Computed values

monoclinic Ti8Mn13Al3 in C2/m, monoclinic by r2SCAN -> total magnetic moment per atom 0.07 Bohr magnetons per atom
orthorhombic Lu2MoO5 in Cmcm, orthorhombic by r2SCAN -> total magnetic moment per atom 0.00 Bohr magnetons per atom
orthorhombic Zn3(PO4)2 in Fdd2, orthorhombic by r2SCAN -> total magnetic moment per atom 0.00 Bohr magnetons per atom
hexagonal CoPd3As2 in P-62m, hexagonal by r2SCAN -> total magnetic moment per atom 0.00 Bohr magnetons per atom
tetragonal Sn2IrO6 in P42/mnm, tetragonal by r2SCAN+rVV10 (remark: the magnetic order is undecided) -> total magnetic moment per atom 0.00 Bohr magnetons per atom
orthorhombic BaSi2 in Pnma by r2SCAN+rVV10 -> total magnetic moment per atom 0.00 Bohr magnetons per atom
tetragonal Co6Ni2B in P4/mmm, tetragonal by r2SCAN -> total magnetic moment per atom 1.25 Bohr magnetons per atom
tetragonal LaYTiO5 in P4/mmm, tetragonal by r2SCAN -> total magnetic moment per atom 0.00 Bohr magnetons per atom
tetragonal MnIr in P4/mmm, tetragonal by PBEsol -> total magnetic moment per atom 0.00 Bohr magnetons per atom
orthorhombic LuBiSnO6 in Pna21, orthorhombic by r2SCAN+rVV10 -> total magnetic moment per atom 0.00 Bohr magnetons per atom
rhombohedral Li4MnTiTa3S9 in R3m, rhombohedral by r2SCAN+rVV10 -> total magnetic moment per atom 0.00 Bohr magnetons per atom
BiSbS in P3m1 by r2SCAN -> total magnetic moment per atom 0.00 Bohr magnetons per atom